Relaxed structures from a DFT study of interstitial H at the coincidence interface of Al-terminated θ-CuAl2(001) with Ta-terminated WC-type TaN(0001)

They can include metastable forms and reference structures, such as a clean host or a free molecule. Learned potentials proposed many of the starting structures, and made any amorphous part.

A periodic cell (Al62Cu31HN45Ta60), relaxed in r2SCAN with the first 48 atoms held:
199
Lattice="6.0007 6.0007 0 -12.0015 6.0007 0 -0.9272 -0.064 23.9931" pbc="T T T"
Cu -1.676 2.666 0.045
Cu 0.016 4.354 0.049
Al -8.408 5.082 0.227
Al -3.831 6.52 0.214
Al -1 6.489 0.239
Al 1.745 6.916 0.224
Al -7.107 9.763 0.186
Al -3.812 3.678 0.258
Al -6.543 7.135 0.324
Al -4.467 9.224 0.326
Al 0.644 2.031 0.43
Al 2.367 4.183 0.426
Al 4.484 6.301 0.42
Al -0.233 8.9 1.346
N -9.531 5.256 20.32
N -7.523 7.259 20.347
N -5.535 9.249 20.348
N -1.137 2.862 20.418
N -3.934 3.651 20.368
N -6.737 4.447 20.389
N 0.883 4.844 20.41
N -1.928 5.659 20.368
N -12.331 6.046 20.366
N -4.745 6.469 20.356
N 2.879 6.842 20.411
N 0.071 7.654 20.395
N -10.321 8.055 20.365
N -2.721 8.462 20.39
N -8.333 10.058 20.376
Ta -4.314 2.047 21.843
Ta -5.137 4.861 21.806
Ta -7.973 5.676 21.791
Ta -0.339 6.023 21.839
Ta -10.721 6.429 21.774
Ta -3.154 6.846 21.805
Ta -8.712 8.436 21.81
Ta -3.969 9.682 21.793
Ta -6.727 10.421 21.815
Ta -1.525 1.22 21.89
Ta 0.488 3.234 21.888
Ta -2.366 4.076 21.852
Ta 2.478 5.23 21.939
Ta -5.948 7.657 21.87
Ta -1.124 8.832 21.93
Cu -6.841 4.748 23.86
Cu -3.059 8.53 23.858
Cu -11.805 5.641 23.961
Cu -9.945 7.494 23.956
Cu -8.213 8.459 1.941
Cu -5.78 10.893 1.929
Cu -2.851 2.031 1.962
Cu 0.617 5.518 2.006
Cu -5.34 5.343 2.056
Cu -2.584 8.089 2.097
Al -1.335 4.001 2.447
Al -9.677 6.365 2.519
Al -0.568 1.215 2.986
Al 1.473 3.245 3.043
Al -4.575 3.218 3.343
Al -7.708 4.422 3.256
Al -3.274 6.061 3.318
Al -6.428 7.298 3.266
Al -4.484 9.239 3.275
Al -7.696 10.395 3.271
Al 2.479 6.21 3.389
Al -0.503 7.281 3.421
Cu -5.48 11.325 4.247
Cu -2.464 2.324 4.314
Cu -8.564 8.149 4.261
Cu 0.409 5.199 4.404
Cu -5.54 5.285 4.429
Cu -2.518 8.255 4.499
Al -3.427 4.345 5.45
Al -10.591 7.32 5.442
Al -6.55 9.269 5.379
Al 2.505 4.278 5.543
Al 4.434 6.292 5.53
Al -6.477 3.229 5.585
Al -0.448 3.229 5.644
Al -7.617 6.116 5.624
Al 1.408 7.281 5.63
Al -4.589 7.38 5.566
Al -1.564 6.217 5.744
Al -3.545 10.241 5.725
Cu -5.575 11.363 6.646
Cu -2.542 2.37 6.705
Cu -8.53 8.21 6.658
Cu -5.362 5.279 6.796
Cu 0.516 5.253 6.886
Cu -2.46 8.288 6.972
Cu -5.284 8.983 7.425
Al 1.487 3.145 7.873
Al -9.509 6.218 7.941
Al -7.626 10.252 7.851
Al -5.015 2.722 7.981
Al -7.362 4.333 7.977
Al -3.001 4.663 8.04
Al 2.522 6.221 7.995
Al -0.611 1.19 8.114
Al -6.712 7.068 8.16
Al -0.97 6.653 8.395
Al -3.969 7.157 8.494
Cu -0.723 3.864 8.55
Cu -3.483 9.69 8.904
Cu -2.7 2.341 9.012
Cu -5.513 11.027 8.961
Cu -5.251 5.015 9.147
Cu -8.633 8.292 9.104
Al 0.775 4.829 10.746
Al 1.647 2.053 10.819
Al -1.198 3.003 10.832
Al -3.938 3.609 10.809
Al -6.871 4.411 10.83
Al -9.553 5.274 10.829
Al -1.958 5.685 10.819
Al 2.607 6.853 10.789
Al -0.045 7.655 10.816
Al -5.476 9.251 10.782
Al -8.327 10.059 10.797
Al -12.233 5.989 10.936
Al -4.757 6.508 10.942
Al -7.488 7.201 10.875
Al -2.747 8.4 10.876
H -1.537 1.194 11.233
Ta -1.544 1.244 13.1
Ta -4.356 2.047 13.107
Ta 0.474 3.239 13.099
Ta -2.341 4.055 13.108
Ta -5.137 4.84 13.141
Ta 2.465 5.236 13.093
Ta -7.928 5.643 13.105
Ta -0.331 6.035 13.125
Ta -10.714 6.444 13.125
Ta -3.128 6.84 13.146
Ta -5.934 7.659 13.116
Ta -8.727 8.447 13.144
Ta -1.135 8.838 13.125
Ta -3.928 9.645 13.145
Ta -6.73 10.436 13.123
N -1.143 2.847 14.577
N -3.944 3.651 14.587
N -6.743 4.451 14.592
N 0.866 4.848 14.577
N -9.536 5.256 14.59
N -1.934 5.654 14.595
N -12.347 6.062 14.579
N -4.743 6.455 14.596
N 2.863 6.851 14.576
N -7.536 7.255 14.588
N 0.057 7.649 14.592
N -10.34 8.063 14.589
N -2.735 8.454 14.598
N -5.54 9.26 14.594
N -8.347 10.059 14.586
Ta -1.537 1.251 16.033
Ta -4.333 2.047 16.03
Ta 0.464 3.251 16.027
Ta -2.333 4.046 16.03
Ta -5.133 4.847 16.03
Ta 2.465 5.251 16.028
Ta -7.933 5.65 16.023
Ta -0.331 6.047 16.033
Ta -10.738 6.455 16.022
Ta -3.131 6.847 16.035
Ta -5.933 7.651 16.026
Ta -8.735 8.453 16.026
Ta -1.131 8.847 16.036
Ta -3.933 9.651 16.026
Ta -6.737 10.456 16.024
N -1.135 2.853 17.491
N -3.934 3.648 17.485
N -6.734 4.448 17.482
N 0.867 4.851 17.492
N -9.535 5.254 17.468
N -1.931 5.65 17.487
N -12.342 6.057 17.477
N -4.735 6.453 17.48
N 2.865 6.851 17.492
N -7.534 7.255 17.472
N 0.067 7.65 17.491
N -10.34 8.06 17.477
N -2.729 8.452 17.484
N -5.537 9.255 17.473
N -8.34 10.06 17.48
Ta -4.33 2.046 18.947
Ta -2.329 4.049 18.942
Ta -5.131 4.848 18.931
Ta -7.928 5.649 18.916
Ta -0.326 6.05 18.947
Ta -10.734 6.454 18.913
Ta -3.128 6.851 18.932
Ta -5.93 7.652 18.925
Ta -8.731 8.454 18.924
Ta -3.927 9.65 18.918
Ta -6.733 10.453 18.925
Ta -1.532 1.252 18.954
Ta 0.468 3.252 18.953
Ta 2.47 5.251 18.956
Ta -1.128 8.849 18.954

A periodic cell (Al62Cu31HN45Ta60), relaxed in r2SCAN with the first 48 atoms held:
199
Lattice="6.0007 6.0007 0 -12.0015 6.0007 0 -0.9272 -0.064 23.9931" pbc="T T T"
Cu -1.676 2.666 0.045
Cu 0.016 4.354 0.049
Al -8.408 5.082 0.227
Al -3.831 6.52 0.214
Al -1 6.489 0.239
Al 1.745 6.916 0.224
Al -7.107 9.763 0.186
Al -3.812 3.678 0.258
Al -6.543 7.135 0.324
Al -4.467 9.224 0.326
Al 0.644 2.031 0.43
Al 2.367 4.183 0.426
Al 4.484 6.301 0.42
Al -0.233 8.9 1.346
N -9.531 5.256 20.32
N -7.523 7.259 20.347
N -5.535 9.249 20.348
N -1.137 2.862 20.418
N -3.934 3.651 20.368
N -6.737 4.447 20.389
N 0.883 4.844 20.41
N -1.928 5.659 20.368
N -12.331 6.046 20.366
N -4.745 6.469 20.356
N 2.879 6.842 20.411
N 0.071 7.654 20.395
N -10.321 8.055 20.365
N -2.721 8.462 20.39
N -8.333 10.058 20.376
Ta -4.314 2.047 21.843
Ta -5.137 4.861 21.806
Ta -7.973 5.676 21.791
Ta -0.339 6.023 21.839
Ta -10.721 6.429 21.774
Ta -3.154 6.846 21.805
Ta -8.712 8.436 21.81
Ta -3.969 9.682 21.793
Ta -6.727 10.421 21.815
Ta -1.525 1.22 21.89
Ta 0.488 3.234 21.888
Ta -2.366 4.076 21.852
Ta 2.478 5.23 21.939
Ta -5.948 7.657 21.87
Ta -1.124 8.832 21.93
Cu -6.841 4.748 23.86
Cu -3.059 8.53 23.858
Cu -11.805 5.641 23.961
Cu -9.945 7.494 23.956
Cu -8.229 8.455 1.939
Cu -5.792 10.903 1.928
Cu -2.857 2.024 1.96
Cu 0.599 5.523 1.996
Cu -5.359 5.352 2.054
Cu -2.608 8.088 2.091
Al -1.376 4.019 2.45
Al -9.694 6.358 2.527
Al -0.588 1.222 2.986
Al 1.445 3.239 3.01
Al -4.587 3.222 3.331
Al -7.73 4.411 3.253
Al -3.284 6.039 3.313
Al -6.461 7.289 3.265
Al -4.506 9.238 3.269
Al -7.713 10.384 3.266
Al 2.449 6.201 3.386
Al -0.527 7.28 3.416
Cu -2.511 2.303 4.322
Cu -8.606 8.136 4.257
Cu -5.505 11.319 4.253
Cu 0.348 5.167 4.373
Cu -5.562 5.277 4.419
Cu -2.546 8.24 4.493
Al -6.576 9.248 5.375
Al 2.444 4.24 5.503
Al -3.478 4.298 5.48
Al 4.401 6.262 5.491
Al -10.63 7.298 5.466
Al -6.518 3.226 5.569
Al -0.527 3.198 5.635
Al -7.652 6.11 5.622
Al 1.351 7.229 5.636
Al -4.604 7.367 5.553
Al -1.617 6.2 5.745
Al -3.576 10.246 5.717
Cu -2.612 2.25 6.72
Cu -8.575 8.21 6.653
Cu -5.649 11.34 6.666
Cu 0.458 5.191 6.84
Cu -5.416 5.295 6.784
Cu -2.479 8.296 6.975
Cu -5.234 8.989 7.399
Al -4.982 2.893 7.88
Al 1.428 3.082 7.858
Al -7.575 10.136 7.862
Al -7.39 4.351 7.985
Al -2.942 4.739 8.015
Al -9.556 6.214 7.957
Al -0.604 1.254 8.082
Al -6.72 7.102 8.128
Al 2.082 6.385 8.21
H 3.356 5.311 8.401
Al -0.902 6.731 8.366
Al -3.985 7.183 8.507
Cu -0.693 3.963 8.669
Cu -3.504 9.711 8.938
Cu -2.697 2.419 9.016
Cu -5.555 11.042 8.999
Cu -5.247 5.051 9.14
Cu -8.653 8.268 9.104
Al 1.652 2.054 10.824
Al -3.937 3.639 10.827
Al -6.875 4.411 10.827
Al 0.837 4.851 10.754
Al -9.597 5.308 10.836
Al -1.881 5.635 10.797
Al 0.03 7.637 10.827
Al -5.468 9.27 10.798
Al -8.297 10.012 10.818
Al -0.387 0.131 10.914
Al -1.164 2.878 10.86
Al -4.734 6.513 10.947
Al 2.799 6.9 10.853
Al -7.474 7.186 10.864
Al -2.707 8.38 10.867
Ta -1.534 1.251 13.139
Ta -4.343 2.048 13.117
Ta 0.486 3.244 13.105
Ta -2.325 4.055 13.114
Ta -5.128 4.843 13.143
Ta 2.478 5.243 13.099
Ta -7.922 5.643 13.103
Ta -0.317 6.036 13.126
Ta -10.717 6.444 13.123
Ta -3.113 6.839 13.141
Ta -5.926 7.66 13.113
Ta -8.719 8.445 13.148
Ta -1.124 8.841 13.126
Ta -3.916 9.645 13.144
Ta -6.719 10.445 13.127
N -1.133 2.86 14.59
N -3.937 3.654 14.59
N -6.736 4.453 14.592
N 0.876 4.85 14.583
N -9.531 5.259 14.587
N -1.924 5.656 14.597
N -12.336 6.059 14.59
N -4.734 6.458 14.594
N 2.862 6.854 14.59
N -7.528 7.254 14.587
N 0.064 7.652 14.596
N -10.335 8.063 14.59
N -2.726 8.451 14.597
N -5.532 9.261 14.591
N -8.337 10.06 14.588
Ta -1.53 1.253 16.036
Ta -4.329 2.049 16.034
Ta 0.471 3.253 16.032
Ta -2.328 4.05 16.032
Ta -5.127 4.849 16.03
Ta 2.471 5.252 16.033
Ta -7.927 5.651 16.022
Ta -0.325 6.049 16.036
Ta -10.731 6.455 16.024
Ta -3.125 6.849 16.034
Ta -5.927 7.651 16.025
Ta -8.729 8.454 16.026
Ta -1.126 8.848 16.036
Ta -3.927 9.652 16.025
Ta -6.731 10.455 16.026
N -1.131 2.854 17.494
N -3.93 3.65 17.487
N -6.731 4.449 17.482
N 0.871 4.852 17.495
N -9.531 5.255 17.468
N -1.927 5.652 17.488
N -12.338 6.058 17.479
N -4.731 6.454 17.48
N 2.869 6.853 17.496
N -7.53 7.255 17.472
N 0.071 7.652 17.493
N -10.335 8.06 17.478
N -2.726 8.453 17.484
N -5.532 9.255 17.473
N -8.336 10.06 17.482
Ta -4.328 2.047 18.948
Ta -2.327 4.049 18.943
Ta -5.129 4.849 18.932
Ta -7.926 5.649 18.916
Ta -0.324 6.051 18.948
Ta -10.731 6.454 18.914
Ta -3.126 6.852 18.932
Ta -5.928 7.652 18.925
Ta -8.729 8.454 18.925
Ta -3.925 9.65 18.918
Ta -6.731 10.453 18.926
Ta -1.53 1.253 18.956
Ta 0.471 3.252 18.955
Ta 2.472 5.251 18.958
Ta -1.126 8.85 18.954

A periodic cell (Al62Cu31HN45Ta60), relaxed in r2SCAN with the first 48 atoms held:
199
Lattice="6.0007 6.0007 0 -12.0015 6.0007 0 -0.9272 -0.064 23.9931" pbc="T T T"
Cu -1.676 2.666 0.045
Cu 0.016 4.354 0.049
Al -8.408 5.082 0.227
Al -3.831 6.52 0.214
Al -1 6.489 0.239
Al 1.745 6.916 0.224
Al -7.107 9.763 0.186
Al -3.812 3.678 0.258
Al -6.543 7.135 0.324
Al -4.467 9.224 0.326
Al 0.644 2.031 0.43
Al 2.367 4.183 0.426
Al 4.484 6.301 0.42
Al -0.233 8.9 1.346
N -9.531 5.256 20.32
N -7.523 7.259 20.347
N -5.535 9.249 20.348
N -1.137 2.862 20.418
N -3.934 3.651 20.368
N -6.737 4.447 20.389
N 0.883 4.844 20.41
N -1.928 5.659 20.368
N -12.331 6.046 20.366
N -4.745 6.469 20.356
N 2.879 6.842 20.411
N 0.071 7.654 20.395
N -10.321 8.055 20.365
N -2.721 8.462 20.39
N -8.333 10.058 20.376
Ta -4.314 2.047 21.843
Ta -5.137 4.861 21.806
Ta -7.973 5.676 21.791
Ta -0.339 6.023 21.839
Ta -10.721 6.429 21.774
Ta -3.154 6.846 21.805
Ta -8.712 8.436 21.81
Ta -3.969 9.682 21.793
Ta -6.727 10.421 21.815
Ta -1.525 1.22 21.89
Ta 0.488 3.234 21.888
Ta -2.366 4.076 21.852
Ta 2.478 5.23 21.939
Ta -5.948 7.657 21.87
Ta -1.124 8.832 21.93
Cu -6.841 4.748 23.86
Cu -3.059 8.53 23.858
Cu -11.805 5.641 23.961
Cu -9.945 7.494 23.956
Cu -8.221 8.463 1.943
Cu -5.783 10.899 1.933
Cu -2.857 2.031 1.961
Cu 0.612 5.52 2.01
Cu -5.351 5.349 2.057
Cu -2.595 8.105 2.099
Al -1.354 4.013 2.443
Al -9.683 6.369 2.521
Al -0.575 1.22 2.988
Al 1.461 3.249 3.043
Al -4.582 3.22 3.344
Al -7.714 4.424 3.262
Al -3.281 6.066 3.313
Al -6.44 7.301 3.271
Al -4.494 9.244 3.284
Al -7.702 10.398 3.273
Al 2.473 6.214 3.396
Al -0.514 7.282 3.421
Cu -2.47 2.329 4.312
Cu -8.58 8.15 4.264
Cu -5.487 11.332 4.257
Cu 0.405 5.204 4.412
Cu -5.543 5.288 4.429
Cu -2.528 8.257 4.505
Al -3.429 4.349 5.447
Al -6.564 9.274 5.38
Al 2.493 4.279 5.549
Al 4.427 6.293 5.532
Al -10.602 7.322 5.467
Al -6.487 3.232 5.586
Al -0.458 3.236 5.649
Al -7.628 6.119 5.625
Al 1.396 7.283 5.634
Al -4.601 7.385 5.572
Al -1.57 6.223 5.747
Al -3.552 10.245 5.739
Cu -2.551 2.362 6.703
Cu -8.54 8.214 6.663
Cu -5.586 11.359 6.661
Cu -5.374 5.279 6.796
Cu 0.503 5.259 6.894
Cu -2.466 8.289 6.98
Cu -5.323 8.991 7.438
Al -7.65 10.271 7.848
Al 1.48 3.174 7.902
Al -5.002 2.744 7.97
Al -7.373 4.333 7.981
Al -2.994 4.685 8.022
Al -9.532 6.231 7.961
Al 2.506 6.241 8.002
Al -0.59 1.233 8.097
Al -6.727 7.059 8.157
Al -0.969 6.692 8.394
Al -3.999 7.172 8.485
Cu -0.711 3.953 8.648
Cu -3.516 9.724 8.886
Cu -2.689 2.369 9.006
Cu -5.558 11.049 8.992
Cu -5.252 5.014 9.147
Cu -8.63 8.297 9.102
Al -1.894 5.558 10.745
Al 1.657 2.046 10.818
Al -1.164 2.842 10.849
Al -3.928 3.618 10.815
Al -6.883 4.417 10.826
Al 0.808 4.806 10.756
Al -9.604 5.29 10.833
Al 2.802 6.855 10.817
Al 0.068 7.65 10.763
Al -2.765 8.41 10.832
Al -5.492 9.272 10.788
Al -8.316 10.059 10.786
Al -0.368 0.127 10.915
Al -4.75 6.512 10.934
Al -7.486 7.193 10.868
H -1.506 7.204 12.249
Ta -1.543 1.246 13.127
Ta -4.344 2.042 13.106
Ta 0.478 3.231 13.102
Ta -2.331 4.045 13.106
Ta -5.133 4.839 13.137
Ta 2.475 5.237 13.09
Ta -7.932 5.646 13.1
Ta -0.303 6.01 13.128
Ta -10.722 6.443 13.124
Ta -3.15 6.832 13.146
Ta -5.937 7.662 13.111
Ta -8.727 8.448 13.141
Ta -1.126 8.861 13.125
Ta -3.93 9.647 13.142
Ta -6.727 10.444 13.119
N -1.139 2.855 14.586
N -3.941 3.65 14.585
N -6.743 4.45 14.585
N 0.872 4.845 14.576
N -9.537 5.258 14.587
N -1.93 5.653 14.591
N -12.341 6.057 14.586
N -4.741 6.455 14.59
N 2.856 6.85 14.584
N -7.535 7.255 14.585
N 0.06 7.649 14.589
N -10.337 8.06 14.589
N -2.734 8.453 14.596
N -5.541 9.261 14.591
N -8.343 10.06 14.585
Ta -1.535 1.251 16.032
Ta -4.333 2.046 16.03
Ta 0.466 3.25 16.03
Ta -2.332 4.047 16.029
Ta -5.131 4.846 16.027
Ta 2.467 5.251 16.029
Ta -7.932 5.651 16.02
Ta -0.329 6.047 16.034
Ta -10.736 6.454 16.023
Ta -3.13 6.848 16.033
Ta -5.933 7.651 16.024
Ta -8.734 8.453 16.024
Ta -1.13 8.847 16.035
Ta -3.932 9.651 16.024
Ta -6.736 10.455 16.024
N -1.135 2.853 17.492
N -3.933 3.649 17.484
N -6.733 4.448 17.48
N 0.868 4.851 17.493
N -9.534 5.254 17.467
N -1.931 5.651 17.486
N -12.341 6.057 17.477
N -4.735 6.452 17.477
N 2.866 6.851 17.493
N -7.533 7.254 17.471
N 0.068 7.651 17.49
N -10.338 8.06 17.477
N -2.729 8.452 17.482
N -5.536 9.254 17.472
N -8.339 10.059 17.48
Ta -4.33 2.046 18.947
Ta -2.329 4.049 18.942
Ta -5.131 4.848 18.931
Ta -7.928 5.648 18.916
Ta -0.326 6.05 18.947
Ta -10.733 6.454 18.914
Ta -3.128 6.851 18.931
Ta -5.93 7.651 18.924
Ta -8.731 8.454 18.924
Ta -3.927 9.65 18.917
Ta -6.732 10.453 18.926
Ta -1.531 1.252 18.955
Ta 0.469 3.252 18.954
Ta 2.47 5.251 18.957
Ta -1.127 8.849 18.953

A periodic cell (Al62Cu31HN45Ta60), relaxed in r2SCAN with the first 48 atoms held:
199
Lattice="6.0007 6.0007 0 -12.0015 6.0007 0 -0.9272 -0.064 23.9931" pbc="T T T"
Cu -1.676 2.666 0.045
Cu 0.016 4.354 0.049
Al -8.408 5.082 0.227
Al -3.831 6.52 0.214
Al -1 6.489 0.239
Al 1.745 6.916 0.224
Al -7.107 9.763 0.186
Al -3.812 3.678 0.258
Al -6.543 7.135 0.324
Al -4.467 9.224 0.326
Al 0.644 2.031 0.43
Al 2.367 4.183 0.426
Al 4.484 6.301 0.42
Al -0.233 8.9 1.346
N -9.531 5.256 20.32
N -7.523 7.259 20.347
N -5.535 9.249 20.348
N -1.137 2.862 20.418
N -3.934 3.651 20.368
N -6.737 4.447 20.389
N 0.883 4.844 20.41
N -1.928 5.659 20.368
N -12.331 6.046 20.366
N -4.745 6.469 20.356
N 2.879 6.842 20.411
N 0.071 7.654 20.395
N -10.321 8.055 20.365
N -2.721 8.462 20.39
N -8.333 10.058 20.376
Ta -4.314 2.047 21.843
Ta -5.137 4.861 21.806
Ta -7.973 5.676 21.791
Ta -0.339 6.023 21.839
Ta -10.721 6.429 21.774
Ta -3.154 6.846 21.805
Ta -8.712 8.436 21.81
Ta -3.969 9.682 21.793
Ta -6.727 10.421 21.815
Ta -1.525 1.22 21.89
Ta 0.488 3.234 21.888
Ta -2.366 4.076 21.852
Ta 2.478 5.23 21.939
Ta -5.948 7.657 21.87
Ta -1.124 8.832 21.93
Cu -6.841 4.748 23.86
Cu -3.059 8.53 23.858
Cu -11.805 5.641 23.961
Cu -9.945 7.494 23.956
Cu -8.219 8.459 1.941
Cu -5.784 10.896 1.931
Cu -2.855 2.028 1.96
Cu 0.613 5.517 2.01
Cu -5.346 5.344 2.056
Cu -2.592 8.096 2.097
Al -1.35 4.007 2.44
Al -9.684 6.365 2.518
Al -0.572 1.216 2.988
Al 1.462 3.245 3.041
Al -4.581 3.214 3.343
Al -7.715 4.418 3.258
Al -3.277 6.059 3.314
Al -6.439 7.294 3.267
Al -4.495 9.236 3.278
Al -7.702 10.392 3.272
Al 2.475 6.21 3.393
Al -0.512 7.279 3.42
Cu -2.468 2.325 4.311
Cu -8.581 8.141 4.258
Cu -5.49 11.321 4.253
Cu 0.407 5.202 4.412
Cu -5.543 5.281 4.426
Cu -2.527 8.252 4.501
Al -3.429 4.343 5.447
Al -6.563 9.259 5.379
Al 2.494 4.27 5.546
Al 4.425 6.286 5.527
Al -10.606 7.312 5.457
Al -6.488 3.226 5.585
Al -0.453 3.23 5.643
Al -7.628 6.108 5.62
Al 1.4 7.281 5.634
Al -4.596 7.375 5.569
Al -1.57 6.218 5.748
Al -3.555 10.238 5.727
Cu -2.543 2.357 6.699
Cu -8.546 8.198 6.651
Cu -5.592 11.351 6.656
Cu -5.373 5.268 6.791
Cu 0.507 5.254 6.893
Cu -2.468 8.286 6.977
Cu -5.298 8.984 7.427
Al -7.652 10.242 7.837
Al 1.483 3.166 7.899
Al -5.012 2.733 7.977
Al -7.376 4.329 7.98
Al -2.999 4.679 8.027
Al -9.538 6.202 7.951
Al 2.518 6.23 7.994
Al -0.586 1.221 8.096
Al -6.719 7.059 8.14
Al -0.968 6.672 8.397
Al -3.986 7.164 8.492
Cu -0.718 3.924 8.621
Cu -3.505 9.699 8.913
Cu -2.695 2.366 8.998
Cu -5.567 11.011 8.984
Cu -5.259 5.018 9.142
Cu -8.638 8.256 9.084
Al -8.314 10.017 10.74
Al 1.67 2.066 10.823
Al -1.188 2.864 10.844
Al -3.938 3.62 10.812
Al -6.879 4.41 10.829
Al 0.769 4.821 10.753
Al -9.591 5.293 10.829
Al -1.923 5.634 10.805
Al 2.726 6.887 10.796
Al -0.009 7.642 10.82
Al -5.46 9.252 10.784
Al -0.3 0.169 10.884
Al -4.743 6.501 10.939
Al -7.48 7.189 10.865
Al -2.727 8.38 10.864
H 4.099 5.629 12.3
Ta -1.537 1.277 13.133
Ta -4.356 2.051 13.111
Ta 0.473 3.238 13.101
Ta -2.337 4.056 13.108
Ta -5.136 4.841 13.141
Ta 2.432 5.233 13.101
Ta -7.927 5.645 13.1
Ta -0.335 6.038 13.127
Ta -10.709 6.446 13.123
Ta -3.122 6.837 13.141
Ta -5.928 7.654 13.11
Ta -8.723 8.449 13.138
Ta -1.132 8.839 13.122
Ta -3.914 9.642 13.14
Ta -6.697 10.421 13.121
N -1.142 2.858 14.586
N -3.943 3.653 14.588
N -6.741 4.452 14.59
N 0.867 4.849 14.579
N -9.533 5.257 14.587
N -1.933 5.655 14.598
N -12.338 6.058 14.583
N -4.739 6.455 14.594
N 2.852 6.853 14.585
N -7.532 7.255 14.584
N 0.057 7.652 14.594
N -10.337 8.063 14.588
N -2.731 8.451 14.597
N -5.536 9.261 14.586
N -8.341 10.063 14.581
Ta -1.535 1.252 16.033
Ta -4.334 2.048 16.033
Ta 0.467 3.251 16.03
Ta -2.333 4.048 16.032
Ta -5.132 4.848 16.029
Ta 2.467 5.252 16.032
Ta -7.93 5.651 16.021
Ta -0.331 6.048 16.035
Ta -10.734 6.455 16.022
Ta -3.13 6.849 16.034
Ta -5.931 7.651 16.024
Ta -8.732 8.454 16.023
Ta -1.13 8.848 16.035
Ta -3.93 9.652 16.024
Ta -6.734 10.456 16.023
N -1.134 2.853 17.492
N -3.933 3.649 17.486
N -6.733 4.449 17.482
N 0.868 4.852 17.493
N -9.534 5.254 17.467
N -1.931 5.651 17.488
N -12.34 6.058 17.476
N -4.735 6.454 17.479
N 2.867 6.852 17.493
N -7.533 7.255 17.471
N 0.068 7.651 17.492
N -10.338 8.061 17.476
N -2.729 8.453 17.483
N -5.535 9.255 17.471
N -8.338 10.06 17.479
Ta -4.33 2.046 18.948
Ta -2.329 4.049 18.943
Ta -5.13 4.848 18.931
Ta -7.928 5.649 18.916
Ta -0.326 6.05 18.948
Ta -10.733 6.454 18.914
Ta -3.127 6.852 18.932
Ta -5.93 7.652 18.924
Ta -8.73 8.454 18.924
Ta -3.927 9.65 18.917
Ta -6.732 10.453 18.925
Ta -1.531 1.253 18.955
Ta 0.469 3.252 18.954
Ta 2.471 5.251 18.957
Ta -1.127 8.85 18.954
